First-principles data

crystal	space group	theory	remark	compression modulus [GPa]
Ca3Au6Si2Ge4	Fmm2, No. 42	PET-OMat-S (machine-learned potential)	-	75
YScIrZn	F-43m, No. 216	PET-OMAD-S (machine-learned potential)	-	111
CoPt2Cu	P4/mmm, No. 123	PET-OMat-S (machine-learned potential)	-	186
CrCo5	C2/m, No. 12	DFT-PBEsol	doubtful	221
MnFe5	P6/mmm	DFT-HSE06	-	332
HfTaNiSi2	C2/m, No. 12	PET-OMat-S (machine-learned potential)	-	185
Zr3NiLiCuAl3	P-62c, No. 190	MACE-MPA-0 (machine-learned potential)	-	110
NbW4CN4	P3m1	DFT-PBEsol	-	388